- Ir (#225), atomic oxygen adsorbed on the (111) surface, unreconstructed, with the B step (close-packed, with a triangular microfacet), on the vicinal (332) surface with terraces 12.5 Å wide, one O per 8.1 Å of step, with O at the step, bonded to 2 Ir of the step's edge: DFT (PBEsol) (remark: not checked against measurements) energy relative to the most stable terrace site -0.67 eV
- Co (#225), atomic carbon adsorbed on the (111) surface, unreconstructed, with the B step (close-packed, with a triangular microfacet), on the vicinal (332) surface with terraces 11.3 Å wide, one C per 7.3 Å of step, with C at the step, bonded to 1 Co of the terrace, 1 Co of the step's edge and 2 Co of the step's foot: RPBE on rescaled PBEsol geometries (remark: not checked against measurements; a single point with large forces left, so relaxing it would change the energy) energy relative to the most stable terrace site -0.38 eV
- Ru (#194), atomic boron adsorbed on the (0001) surface, unreconstructed, with the B step (close-packed, with a triangular microfacet), on the vicinal (01-19) surface with terraces 10.5 Å wide on average, between A and B steps in turn, one B per 8.1 Å of step, with B at the step, in an hcp hollow, bonded to 1 Ru of the step's foot and 2 Ru of the terrace: DFT (PBEsol) (remark: not checked against measurements) energy relative to the most stable terrace site -0.27 eV
- W (#229), atomic chlorine adsorbed on the (110) surface, unreconstructed, with the step along [1-11], on the vicinal (5 4 -1) surface with terraces 11.6 Å wide, one Cl per 8.2 Å of step, with Cl at the step, bonded to 2 W of the step's edge: r²SCAN+rVV10 on rescaled PBEsol geometries (remark: not checked against measurements) energy relative to the most stable terrace site -0.67 eV
- Cu (#225), atomic bromine adsorbed on the (111) surface, unreconstructed, with the B step (close-packed, with a triangular microfacet), on the vicinal (332) surface with terraces 11.7 Å wide, one Br per 7.6 Å of step, with Br at the step, in an fcc hollow, bonded to 2 Cu of the step's edge and 1 Cu of the terrace: RPBE on rescaled PBEsol geometries (remark: not checked against measurements) energy relative to the most stable terrace site -0.26 eV